Simulation summary

At the DFT (r2SCAN) level, tetragonal Co2AlSi3 [P-4m2] shows a formation energy of -0.4 eV atom⁻¹. According to r2SCAN+rVV10, orthorhombic Rb2Zn3SiP4 [C222] has a net spin moment of 0.0 μB/atom. At the DFT (r2SCAN) level, Li4PdHg2Cd [R3m] shows a density ρ of 8.01 g cm⁻³, a formation energy ΔE_cp relative to the most competing phases of 31 meV/atom, a cohesive energy (E_coh) of 1.90 eV atom⁻¹ and a density of states at the Fermi level of 0.29 per eV per atom. At the r2SCAN+rVV10 level, Rb2CrSe2 [Ibam] shows a formation energy of -1.1 eV atom⁻¹. According to hybrid DFT (HSE06), ZrGe2O6 [P-31m] has a calculated E_g^dir of 5.54 eV. According to PBEsol, Reuss's bound at 300 K, rhombohedral CaNbN2 [R-3m] has a B_R (300 K, PBEsol) of 196 GPa. At the r2SCAN+rVV10 level, orthorhombic CdThSe3 [Cmcm] (remark: without LO-TO splitting) shows a highest-frequency Γ mode without LO–TO splitting of 233 cm⁻¹. At the DFT (r2SCAN) level, cubic Li2AuP [F-43m] shows a formation energy of -0.6 eV atom⁻¹. According to DFT (r2SCAN), orthorhombic YSn [Pnma] has a V/N of 30 Å^3/atom. At the DFT (PBEsol) level, triclinic Ag4TeSe3S4 [P1] shows a net spin moment of 0.0 μB/atom. At the DFT (PBEsol) level, Li2ScBi [Fm-3m] (wavelength: 300, thickness: 10) shows a lowest of the three principal plasma energies of 5.11 eV, a plasma frequency anisotropy ω_p,mid/ω_p,max along the principal axes of 1, an optical reflectivity at a wavelength of 300 nm of 58 %, a localised surface plasmon Q factor (−ε_1/ε_2) for 300 nm light of 0.25, a lightness L* of 71 and an a* (CIE 1976 L*a*b*) of 23. At the LDA against the same mixture level, trigonal NaCaScF6 [P3] (compare: mixture) shows a LDA decomposition energy (compound minus competing-phase mixture) of -8 meV/atom.